DFT results

r2SCAN run on TaNiB (space group P-3m1) finished: bulk modulus K = 209 GPa
r2SCAN+rVV10 run on Fm-3m BaF2(110) on Aea2 Si2CN4(100) finished: separation work = 0.912 J m⁻², minimum atom–atom distance between film and substrate = 1.64 Å, dipole potential step across the interface = -1.84 eV
r2SCAN+rVV10 run on HfSe2 on MoSe2 finished: interlayer binding energy = 15.4 meV/Å^2, interface spacing = 3.53 Å, interlayer dipole step = 0.0369 eV
r2SCAN+rVV10 with HSE06 band edges run on platinum(111)/ML α-In2Se3 (octahedral indium down) junction (remark: the sheet didn't stay whole; this method failed a lab check: a barrier's change between two contacts, against spectra) finished: n-SBH = -0.105 eV, p-SBH = 1.64 eV
r2SCAN+rVV10 run on Fm-3m CsF(110) on Immm CsS(101), fit 2 finished: separation work = 0.446 J m⁻², minimum atom–atom distance between film and substrate = 2.76 Å, dipole potential step across the interface = 0.466 eV
r2SCAN+rVV10 run on sodium hydride (100)/monoclinic zirconia(11-1) interface finished: separation work = 0.754 J m⁻², minimum atom–atom distance between film and substrate = 2.15 Å, dipole potential step across the interface = -2.29 eV
HSE06 + spin-orbit coupling run on In0.4375Ga0.5625As/In0.3125Al0.6875As on In0.375Ga0.625As(001) finished: electron barrier from the first layer into the second layer = 0.768 eV, hole barrier from the first layer into the second layer = 0.360 eV, calculated band gap of the first layer = 0.723 eV, calculated band gap of the second layer = 1.85 eV
r2SCAN+rVV10 with HSE06 band edges run on Pmn21 Ag3PS4(100) on Ibam Ba2ZnAs2(010) finished: hole barrier from the film into the substrate = -1.85 eV, electron barrier from the substrate into the film = -0.668 eV
HSE06 + spin-orbit coupling run on In0.1875Ga0.8125As0.6875Sb0.3125/In0.1875Al0.625Ga0.1875As0.375Sb0.625 on InP(001) finished: electron barrier from the first layer into the second layer = 0.718 eV, hole barrier from the first layer into the second layer = -0.0451 eV, calculated band gap of the first layer = 0.569 eV, calculated band gap of the second layer = 1.24 eV
r2SCAN run on CuBS2 (space group I-42d) finished: bulk modulus K = 123 GPa
r2SCAN run on Mn4Fe3B4 (manganese iron boride) (space group P-4m2) finished: volumetric mass density = 7.01 g/cc, E_hull (compound itself excluded from the hull) = 37 meV/atom, E_coh per atom = 5.00 eV/atom, N(EF) = 0.43 per eV per atom
r2SCAN+rVV10 run on C2/m MnPS3(001) on C2/m NiPS3(001) finished: separation work = 0.310 J m⁻², minimum atom–atom distance between film and substrate = 3.80 Å, dipole potential step across the interface = -0.0231 eV